Relaxed structures from a DFT study of an In dangling bond (backed by two As and two O) near the interface of Al2O3 on In-terminated InAs(001)

They can include metastable forms and reference structures, such as a clean host or a free molecule. Learned potentials proposed many of the starting structures, and made any amorphous part.

A periodic cell (Al62As40HIn48O104, charge +1), relaxed in r2SCAN:
255
Lattice="12.2171 0 0 0 12.2171 0 -0.1269 -0.2775 28.9809" pbc="T T T"
In 3.284 5.463 0.014
In 2.676 0.205 0.318
In 6.303 8.747 0.505
In 11.941 9.062 0.537
In 6.161 3.033 0.621
In 8.945 6.138 0.59
In 9.231 11.833 0.646
As 1.361 4.221 1.434
As 4.423 7.343 1.655
As 1.445 10.62 1.8
As 10.715 1.378 1.882
As 4.396 1.516 1.856
As 7.39 10.613 1.998
As 10.611 7.452 2.105
As 7.524 4.609 2.162
In 2.984 8.998 3.236
In 2.837 3.032 3.334
In 0.056 5.834 3.266
In 9.139 2.957 3.4
In 5.871 6.069 3.524
In 9.02 9.067 3.457
In -0.009 12.109 3.463
In 5.882 12.177 3.451
As 1.469 7.484 4.827
As 7.531 1.444 4.899
As 10.683 4.462 4.917
As 4.415 10.538 4.899
As 10.593 10.6 4.939
As 1.453 1.467 4.968
As 4.364 4.477 4.969
As 7.472 7.578 4.991
In 5.986 2.961 6.438
In 9.075 6.005 6.399
In 12.117 8.998 6.395
In 12.119 2.95 6.511
In 2.921 6.053 6.51
In 5.966 9.102 6.511
In 2.951 12.105 6.46
In 9.04 12.127 6.457
As 1.398 10.565 7.947
As 4.476 1.427 7.997
As 10.549 1.446 8.003
As 1.392 4.517 8.034
As 7.522 4.507 7.951
As 10.57 7.519 7.984
As 4.469 7.552 8.048
As 7.502 10.633 8.02
In 2.957 2.995 9.514
In 9.028 3.001 9.515
In 6.01 5.993 9.55
In 2.934 9.11 9.533
In 9.016 9.054 9.508
In 12.094 12.106 9.47
In 5.99 -0.067 9.58
In 12.054 5.997 9.578
As 1.391 1.454 10.996
As 1.403 7.56 11.032
As 10.543 10.62 10.999
As 7.493 1.53 11.082
As 4.474 4.474 11.102
As 10.524 4.467 11.145
As 7.508 7.537 11.094
As 4.445 10.627 11.102
In 9.049 -0.027 12.511
In 12.109 9.128 12.503
In 2.925 0.014 12.573
In 12.055 2.857 12.607
In 2.942 6.069 12.575
In 5.855 8.953 12.627
In 5.988 2.99 12.718
In 9.015 6.034 12.681
As 7.426 10.676 13.939
As 1.452 4.397 14.042
As 1.252 10.818 14.025
As 10.675 7.577 14.071
As 10.578 1.322 14.235
As 4.485 1.382 14.261
As 7.419 4.598 14.287
As 4.418 7.441 14.252
In 2.931 9.396 15.339
In 9.249 9.448 15.271
In 8.841 2.781 15.533
In 0.074 5.983 15.536
In 3.232 3.24 15.596
In 6.011 11.973 15.771
In 11.94 11.973 15.956
O 7.318 1.47 16.208
O 4.721 10.13 16.236
In 6.063 5.861 16.295
O 11.075 10.041 16.3
O 4.165 4.801 16.638
O 6.855 7.923 16.579
O 10.779 5.509 16.74
O 1.642 6.63 16.915
Al 5.304 8.679 17.058
O 1.485 -0.031 17.196
O 8.356 10.212 17.193
O 2.435 2.564 17.421
O 1.887 9.464 17.392
O 9.403 3.025 17.543
O 7.866 5.338 17.516
Al 9.463 6.188 17.545
O 4.447 7.231 17.527
O 9.505 7.986 17.609
O 11.621 1.354 17.673
Al 3.212 5.946 17.672
Al 10.778 9.259 17.842
Al 7.794 8.652 17.916
Al 7.295 1.39 17.952
Al 1.113 1.502 18.002
Al 1.34 7.953 18.041
O 6.126 0.06 18.058
Al 2.007 10.967 18.327
O 6.03 9.499 18.495
O 8.801 0.691 18.576
Al 8.795 11.181 18.581
Al 10.328 1.987 18.741
Al 8.418 3.979 18.654
O 6.946 2.903 18.803
O 11.997 8.391 18.808
O 10.504 10.717 18.808
Al 5.244 11.073 18.944
O 3.565 11.165 18.943
O 2.618 4.806 19.019
Al 2.927 3.072 19.062
O 9.563 5.599 19.268
O 2.351 7.303 19.299
O 5.498 5.105 19.434
O 7.536 7.618 19.395
O 1.673 1.931 19.689
O 11.749 3.374 19.683
O 8.138 10.106 19.836
O 0.888 11.427 19.786
O 9.335 3.135 20.049
Al 6.254 6.506 19.974
O 4.321 2.584 20.061
Al 5.853 3.534 20.054
Al 11.326 11.484 20.147
Al 10.913 4.81 20.227
O 0.021 6.07 20.152
O 10.769 0.935 20.319
Al 6.585 9.11 20.304
Al 1.776 5.625 20.389
O 5.213 7.864 20.385
Al 11.639 7.735 20.496
Al 3.487 7.842 20.517
Al 8.951 6.592 20.724
O 5.627 10.669 20.727
O 9.893 8.088 20.817
Al 0.562 2.71 20.995
O 2.968 9.366 21.203
Al 1.657 -0.096 21.294
O 7.376 6.079 21.29
Al 9.976 2.17 21.391
Al 8.993 9.705 21.386
O 3.403 -0.004 21.542
O 1.505 4.181 21.522
O 2.996 6.439 21.472
O 10.652 10.494 21.482
O 5.977 1.023 21.626
Al 4.261 1.584 21.599
O 6.711 3.553 21.601
O 10.092 5.495 21.683
O 0.317 8.21 21.884
Al 4.118 10.559 21.881
O 7.405 8.801 21.963
O 1.004 1.305 22.068
O 11.323 2.809 22.331
O 8.328 11.187 22.259
Al 6.624 11.691 22.261
O 0.873 10.912 22.35
O 8.768 1.681 22.523
Al 1.66 9.307 22.457
Al 7.032 2.131 22.62
Al 7.028 5.133 22.739
O 3.866 2.626 22.901
Al 3.952 6.37 22.938
O 5.215 5.134 22.958
Al 11.474 10.778 23.048
O 4.805 7.868 23.106
O 5.38 10.849 23.136
Al 1.358 4.567 23.287
O 0.007 5.643 23.401
Al 6.508 8.129 23.4
Al 8.976 0.133 23.516
O 10.87 0.215 23.46
Al -0.002 1.6 23.525
O 8.495 4.424 23.476
Al 10.314 5.222 23.495
O 3.022 10.358 23.555
Al 0.005 7.481 23.748
O 7.13 0.493 23.8
O 1.785 8.202 23.797
Al 4.766 3.696 23.896
O 2.746 5.51 24.005
O 7.17 6.59 24
O 11.552 9.385 24.109
O 6.364 2.847 24.158
O 0.959 3.112 24.205
O 10.368 6.887 24.211
Al 4.272 11.273 24.407
O 4.508 0.65 25.013
Al 2.683 9.148 25.026
O 6.553 9.056 24.972
O 8.947 11.261 24.966
Al 8.364 3.62 25.061
O 0.716 0.844 25.153
O 10.134 4.113 25.169
Al 6.491 1.251 25.334
O 4.507 4.531 25.509
O 0.316 7.517 25.633
Al 7.472 10.438 25.565
Al 3.339 5.901 25.682
O 3.576 7.702 25.718
O 8.197 1.986 25.828
Al 1.306 2.437 25.804
Al 7.311 6.383 25.795
O 4.206 10.128 25.755
Al 11.994 9.292 25.862
Al 10.442 6.956 25.967
O 1.45 10.124 25.971
O 7.276 4.595 26.125
Al 5.191 8.4 26.197
O 6.441 11.719 26.233
O 11.404 10.948 26.363
Al 0.72 11.771 26.381
O 8.752 7.078 26.494
Al 4.093 1.381 26.576
O 2.791 2.422 26.604
O 5.862 6.855 26.609
Al 9.716 11.104 26.606
O 5.636 2.238 26.658
Al 5.665 4.036 26.745
Al 10.929 4.022 26.734
O 10.685 8.502 26.842
O 0.203 3.126 26.954
O 2.251 5.65 27.043
O 11.364 5.717 26.972
O 8.379 9.944 26.968
Al 0.719 6.601 27.129
Al 5.08 10.967 27.104
Al 8.726 1.79 27.556
O 4.01 -0.024 27.703
O 9.476 0.199 27.697
O 5.467 9.389 27.729
O 10.07 2.904 27.808
Al 9.095 8.552 27.76
O 0.975 0.385 27.946
H 9.13 5.014 28.132
O 5.006 4.258 28.369
O 0.889 7.63 28.472
O 7.537 1.679 28.79
In 11.934 2.081 28.768
O 8.025 7.742 28.948
O 10.039 9.776 28.91

A periodic cell (Al62As40HIn48O104, charge +1), relaxed in HSE06:
255
Lattice="12.2171 0 0 0 12.2171 0 -0.1269 -0.2775 28.9809" pbc="T T T"
In 3.294 5.491 0.025
In 2.679 0.207 0.312
In 6.317 8.775 0.5
In 6.152 3.073 0.643
In 8.952 6.162 0.623
In 11.947 9.05 0.571
In 9.281 11.801 0.66
As 1.379 4.238 1.455
As 4.445 7.366 1.667
As 1.451 10.629 1.811
As 10.725 1.387 1.882
As 4.398 1.522 1.857
As 7.413 10.619 2.01
As 10.608 7.469 2.149
As 7.528 4.629 2.184
In 2.993 9.01 3.247
In 2.848 3.034 3.345
In 0.06 5.842 3.286
In 5.89 -0.032 3.447
In 9.139 2.96 3.405
In 5.877 6.087 3.541
In 9.021 9.081 3.497
In -0.001 12.122 3.468
As 1.477 7.495 4.836
As 7.532 1.45 4.905
As 10.684 4.462 4.923
As 4.426 10.55 4.903
As 1.458 1.475 4.976
As 4.37 4.487 4.975
As 7.475 7.585 5.016
As 10.603 10.619 4.955
In 5.99 2.969 6.443
In 9.08 6.006 6.41
In 12.125 9.009 6.404
In 12.121 2.954 6.516
In 2.924 6.058 6.516
In 5.967 9.113 6.523
In 2.957 12.112 6.463
In 9.042 12.138 6.468
As 4.479 1.434 7.999
As 10.552 1.454 8.013
As 1.394 4.522 8.037
As 7.526 4.509 7.959
As 10.576 7.525 7.986
As 1.405 10.574 7.953
As 7.506 10.641 8.028
As 4.47 7.559 8.052
In 2.956 2.998 9.515
In 9.03 3.005 9.524
In 6.012 5.999 9.55
In 2.937 9.115 9.537
In 9.02 9.056 9.508
In 12.096 12.111 9.474
In 5.991 -0.06 9.581
In 12.058 6.002 9.579
As 1.39 1.46 10.999
As 1.407 7.562 11.032
As 10.549 10.619 11
As 7.494 1.532 11.086
As 4.473 4.481 11.098
As 10.527 4.474 11.148
As 7.511 7.54 11.093
As 4.447 10.633 11.103
In 9.05 -0.031 12.505
In 12.113 9.124 12.502
In 2.918 0.015 12.57
In 12.058 2.866 12.609
In 2.945 6.074 12.575
In 5.86 8.958 12.62
In 5.98 2.994 12.71
In 9.015 6.037 12.683
As 7.431 10.676 13.94
As 1.454 4.406 14.042
As 1.259 10.81 14.024
As 10.68 7.575 14.072
As 10.582 1.317 14.224
As 4.424 7.446 14.245
As 4.471 1.393 14.252
As 7.416 4.59 14.281
In 2.942 9.392 15.334
In 9.264 9.454 15.256
In 8.823 2.756 15.511
In 0.07 5.976 15.546
In 3.215 3.238 15.608
In 5.991 11.975 15.747
In 11.947 11.968 15.945
O 7.301 1.458 16.187
O 4.728 10.116 16.228
In 6.062 5.842 16.293
O 11.066 10.049 16.301
O 4.158 4.801 16.631
O 6.849 7.888 16.58
O 10.771 5.486 16.724
O 1.63 6.63 16.925
Al 5.307 8.663 17.048
O 1.464 -0.024 17.202
O 8.378 10.163 17.195
O 2.414 2.566 17.429
O 1.886 9.465 17.387
O 9.369 2.983 17.516
O 7.872 5.316 17.521
O 4.436 7.226 17.511
Al 9.47 6.157 17.551
O 9.514 7.951 17.609
O 11.602 1.356 17.674
Al 3.207 5.946 17.668
Al 10.765 9.247 17.835
Al 7.283 1.373 17.928
Al 7.8 8.61 17.906
O 6.117 0.039 18.022
Al 1.088 1.506 18.017
Al 1.346 7.958 18.049
Al 2.003 10.97 18.32
O 8.783 0.654 18.545
O 6.033 9.482 18.484
Al 8.41 3.944 18.64
Al 8.79 11.149 18.575
Al 10.269 1.932 18.722
O 6.927 2.878 18.788
O 11.998 8.396 18.805
O 10.498 10.699 18.812
Al 5.241 11.055 18.919
O 3.564 11.159 18.926
O 2.618 4.808 19.02
Al 2.914 3.072 19.067
O 9.576 5.58 19.276
O 2.36 7.308 19.304
O 5.519 5.097 19.435
O 7.541 7.606 19.396
O 1.66 1.939 19.696
O 11.746 3.393 19.729
O 8.131 10.101 19.84
O 0.885 11.431 19.78
O 9.309 3.071 20.009
Al 5.854 3.523 20.05
Al 6.263 6.498 19.983
O 4.313 2.586 20.061
Al 11.323 11.471 20.144
Al 10.945 4.841 20.237
O 0.036 6.094 20.158
O 10.757 0.916 20.302
Al 6.585 9.105 20.296
Al 1.785 5.63 20.394
O 5.219 7.855 20.38
Al 3.496 7.84 20.524
Al 11.642 7.754 20.498
Al 8.958 6.581 20.722
O 5.621 10.665 20.706
O 9.894 8.08 20.818
Al 0.559 2.719 21.015
O 2.973 9.364 21.204
Al 1.651 -0.089 21.287
O 7.386 6.076 21.296
Al 9.982 2.163 21.37
Al 8.984 9.698 21.383
O 3.398 0.003 21.529
O 1.505 4.193 21.534
O 3.005 6.437 21.473
O 10.645 10.486 21.478
O 5.979 1.022 21.62
Al 4.266 1.586 21.599
O 6.712 3.549 21.595
O 10.099 5.487 21.687
O 0.315 8.222 21.889
Al 4.116 10.571 21.857
O 7.401 8.797 21.957
O 1.005 1.306 22.072
O 11.317 2.788 22.337
O 0.869 10.913 22.336
O 8.322 11.177 22.262
Al 6.625 11.694 22.257
O 8.771 1.67 22.504
Al 1.664 9.314 22.459
Al 7.04 2.129 22.615
Al 7.031 5.13 22.742
O 3.884 2.622 22.904
Al 3.957 6.362 22.941
O 5.221 5.129 22.962
Al 11.473 10.772 23.038
O 4.81 7.854 23.103
O 5.372 10.85 23.113
Al 1.355 4.573 23.297
O 0.005 5.648 23.413
Al 6.509 8.123 23.394
Al 8.976 0.129 23.505
O 10.866 0.203 23.453
Al -0.011 1.593 23.523
O 8.497 4.425 23.479
Al 10.313 5.229 23.505
O 3.016 10.362 23.551
O 7.131 0.497 23.792
Al 0.005 7.491 23.755
O 1.779 8.212 23.797
Al 4.777 3.693 23.898
O 2.749 5.514 24.011
O 7.175 6.59 23.999
O 11.552 9.393 24.11
O 6.378 2.851 24.154
O 0.952 3.111 24.203
O 10.374 6.894 24.214
Al 4.275 11.262 24.394
O 4.511 0.632 25.006
O 6.551 9.062 24.961
Al 2.668 9.156 25.028
O 8.939 11.272 24.967
Al 8.353 3.624 25.064
O 0.685 0.851 25.16
O 10.122 4.128 25.176
Al 6.495 1.251 25.329
O 4.503 4.53 25.508
O 0.326 7.532 25.638
Al 7.472 10.436 25.564
Al 3.348 5.912 25.686
O 3.57 7.713 25.712
O 4.202 10.126 25.748
O 8.195 1.991 25.83
Al 1.294 2.434 25.8
Al 7.305 6.383 25.792
Al 11.984 9.298 25.862
Al 10.439 6.951 25.967
O 1.438 10.138 25.972
O 7.266 4.597 26.13
Al 5.187 8.408 26.182
O 6.441 11.716 26.227
O 11.391 10.952 26.38
Al 0.703 11.779 26.389
O 8.75 7.067 26.495
Al 4.091 1.367 26.56
O 5.623 2.235 26.636
O 2.782 2.393 26.584
O 5.85 6.861 26.586
Al 9.701 11.118 26.604
Al 5.658 4.026 26.743
Al 10.932 4.026 26.731
O 10.68 8.497 26.831
O 0.212 3.141 26.96
O 11.376 5.72 26.959
O 8.386 9.938 26.96
O 2.268 5.68 27.059
Al 0.72 6.616 27.131
Al 5.078 10.968 27.089
Al 8.718 1.802 27.562
O 4.01 -0.03 27.7
O 9.429 0.191 27.715
O 5.467 9.393 27.72
O 10.087 2.891 27.796
Al 9.101 8.548 27.754
O 0.971 0.392 27.954
H 9.213 5.024 28.193
O 4.994 4.258 28.365
O 0.868 7.629 28.484
O 7.521 1.771 28.776
In 11.946 2.106 28.773
O 8.025 7.744 28.943
O 10.055 9.753 28.916

A periodic cell (Al62As40HIn48O104, net moment 1 μB), relaxed in HSE06:
255
Lattice="12.2171 0 0 0 12.2171 0 -0.1269 -0.2775 28.9809" pbc="T T T"
In 3.306 5.443 0.023
In 2.67 0.158 0.32
In 6.312 8.77 0.493
In 6.148 3.004 0.636
In 8.943 6.149 0.59
In 11.934 8.996 0.568
In 9.285 11.774 0.636
As 1.381 4.21 1.45
As 4.444 7.338 1.635
As 1.435 10.583 1.801
As 10.724 1.345 1.875
As 4.377 1.487 1.854
As 7.411 10.602 1.986
As 7.53 4.598 2.134
As 10.588 7.428 2.143
In 2.982 8.963 3.214
In 2.833 3.003 3.335
In 0.044 5.794 3.265
In 9.129 2.92 3.36
In -0.005 12.08 3.449
In 5.869 12.149 3.426
In 5.879 6.062 3.493
In 9.005 9.05 3.474
As 1.462 7.453 4.795
As 7.518 1.419 4.86
As 10.665 4.411 4.892
As 4.368 4.465 4.929
As 4.41 10.503 4.868
As 10.589 10.585 4.921
As 1.445 1.436 4.954
As 7.457 7.551 4.983
In 5.97 2.933 6.391
In 9.056 5.956 6.361
In 12.107 8.964 6.355
In 2.94 12.063 6.426
In 9.02 12.102 6.421
In 12.093 2.899 6.486
In 2.905 6.015 6.471
In 5.948 9.075 6.49
As 4.465 1.392 7.938
As 7.5 4.465 7.912
As 10.548 7.482 7.917
As 1.378 10.532 7.908
As 10.522 1.399 7.982
As 1.372 4.474 7.982
As 4.444 7.519 8.007
As 7.49 10.606 7.982
In 2.922 2.931 9.446
In 9.004 9.008 9.444
In 12.06 12.046 9.441
In 5.975 -0.086 9.525
In 8.992 2.955 9.48
In 12.006 5.943 9.5
In 5.981 5.955 9.494
In 2.913 9.078 9.486
As 1.345 1.417 10.943
As 1.354 7.508 10.936
As 4.445 4.411 11.02
As 7.501 7.486 11.024
As 10.527 10.536 10.974
As 4.428 10.608 11.033
As 7.468 1.487 11.06
As 10.483 4.433 11.089
In 2.856 5.97 12.435
In 9.022 -0.102 12.46
In 2.89 -0.018 12.494
In 12.009 2.83 12.546
In 5.907 8.975 12.513
In 12.06 8.993 12.472
In 8.966 5.974 12.637
In 5.936 2.957 12.672
As 7.401 10.645 13.941
As 1.279 10.687 13.931
As 1.364 4.406 13.987
As 4.268 7.517 13.996
As 10.636 7.464 14.084
As 10.567 1.258 14.168
As 4.382 1.375 14.189
As 7.343 4.583 14.264
In 9.294 9.43 15.183
In 8.698 2.627 15.344
In 2.871 9.325 15.414
In 3.12 3.239 15.526
In 0.056 5.937 15.614
In 5.834 11.93 15.701
In 5.624 6.07 15.772
In 11.996 11.845 15.764
O 7.188 1.335 16.008
O 4.683 10.084 16.143
O 11.077 9.993 16.269
O 3.989 4.857 16.532
O 6.767 7.853 16.504
O 1.591 6.734 16.936
O 11.057 5.244 17.016
Al 5.318 8.737 17.093
O 1.255 0.031 17.236
O 8.455 9.915 17.239
O 4.325 7.321 17.314
O 2.369 2.578 17.366
O 8.987 2.655 17.392
O 9.684 7.782 17.51
O 1.856 9.557 17.47
Al 3.156 6.018 17.645
Al 7.962 8.258 17.711
Al 7.272 1.342 17.766
O 11.496 1.675 17.753
O 8.197 5.318 17.844
Al 9.792 6.017 17.828
Al 10.759 9.225 17.817
O 6.035 0.052 17.911
Al 0.963 1.619 17.976
Al 1.36 8.024 18.113
Al 1.919 11.09 18.378
O 8.677 0.489 18.481
Al 8.257 3.753 18.548
O 5.838 9.58 18.528
Al 8.751 11.001 18.577
Al 10.026 1.754 18.692
O 6.758 2.786 18.703
O 11.994 8.403 18.848
O 10.498 10.671 18.818
Al 5.157 11.172 18.942
O 3.485 11.405 18.907
Al 2.938 3.112 18.968
O 2.623 4.848 18.994
O 2.467 7.348 19.293
O 7.513 7.701 19.298
O 5.527 5.137 19.404
O 1.61 2.101 19.631
O 10.018 5.985 19.58
O 9.272 3.059 19.837
Al 6.377 6.499 19.925
O 8.105 10.159 19.93
O 0.841 11.527 19.86
Al 5.796 3.536 19.989
O 4.253 2.622 20.051
Al 6.585 9.161 20.218
Al 11.256 11.521 20.168
O 10.677 0.946 20.287
Al 1.96 5.697 20.447
O 0.241 6.168 20.351
O 5.295 7.836 20.404
O 11.585 3.392 20.496
Al 11.134 5.028 20.53
Al 11.653 7.814 20.543
Al 3.585 7.915 20.534
O 5.584 10.761 20.704
Al 9.111 6.588 21.015
O 9.925 8.143 21.045
Al 0.871 2.808 21.07
O 3.028 9.44 21.196
O 7.479 6.06 21.264
Al 1.586 -0.025 21.392
Al 10.137 2.387 21.359
Al 8.957 9.733 21.449
O 6.64 3.592 21.515
O 3.12 6.525 21.509
O 10.627 10.552 21.521
O 3.338 0.117 21.585
O 1.74 4.246 21.584
O 5.96 1.144 21.719
Al 4.271 1.688 21.652
O 0.356 8.32 21.892
O 7.407 8.778 21.933
Al 4.136 10.693 21.859
O 10.136 5.411 21.953
O 0.856 1.407 22.12
O 8.818 1.631 22.29
O 8.288 11.162 22.338
Al 6.651 11.844 22.311
O 0.874 10.963 22.419
Al 1.709 9.373 22.458
Al 7.176 2.327 22.69
Al 7.015 5.073 22.683
O 3.697 2.759 22.876
O 11.047 3.004 22.961
O 5.256 5.132 23.028
Al 4.053 6.415 22.983
Al 11.468 10.778 23.081
O 5.385 10.97 23.132
O 4.891 7.887 23.219
Al 9.026 0.189 23.436
Al 1.65 4.559 23.381
O 0.284 5.628 23.429
Al 6.605 8.097 23.369
O 10.891 0.222 23.502
O 8.123 3.929 23.471
O 3.028 10.405 23.548
Al 10.779 4.963 23.598
Al -0.1 1.695 23.667
O 7.247 0.595 23.819
Al 0.12 7.483 23.812
O 1.842 8.241 23.764
Al 4.692 3.695 23.932
O 7.313 6.53 23.912
O 2.931 5.59 24.099
O 11.559 9.386 24.145
O 6.104 2.69 24.202
O 10.599 6.738 24.249
O 1.124 3.152 24.298
Al 4.265 11.299 24.405
O 6.631 9.026 24.942
O 8.976 11.294 24.932
Al 2.633 9.19 25.048
O 4.435 0.644 25.072
Al 8.361 3.607 25.159
O 0.62 0.926 25.253
Al 6.453 1.256 25.322
O 10.06 4.229 25.251
Al 7.513 10.444 25.505
O 4.454 4.394 25.588
Al 7.251 6.331 25.704
O 0.5 7.616 25.678
O 4.243 10.135 25.721
Al 3.619 6.006 25.796
O 3.498 7.816 25.792
O 8.159 2.01 25.908
Al 1.341 2.465 25.902
Al 11.991 9.286 25.888
Al 10.39 6.877 25.966
O 1.443 10.208 25.973
Al 5.165 8.443 26.055
O 7.23 4.581 26.158
O 6.447 11.694 26.177
O 5.627 6.742 26.253
O 8.679 7.052 26.418
O 11.389 10.917 26.436
Al 0.674 11.8 26.423
Al 9.703 11.155 26.555
Al 4.09 1.307 26.665
O 5.64 2.137 26.77
O 2.753 2.291 26.812
Al 5.649 3.917 26.762
Al 10.92 4.064 26.811
O 10.675 8.42 26.811
O 11.453 5.74 26.937
O 8.417 9.954 26.924
O 0.202 3.175 27.005
O 2.394 5.713 27.085
Al 0.821 6.636 27.121
Al 5.127 10.918 27.08
Al 8.717 1.786 27.612
O 5.537 9.315 27.643
O 9.459 0.19 27.71
Al 9.095 8.55 27.723
O 4.05 -0.127 27.762
O 10.074 2.896 27.833
O 0.937 0.364 28.009
H 9.3 5.097 28.128
O 5.037 4.241 28.389
O 0.895 7.581 28.533
In 11.96 2.093 28.804
O 7.573 1.686 28.877
O 7.986 7.701 28.861
O 10.031 9.688 28.929
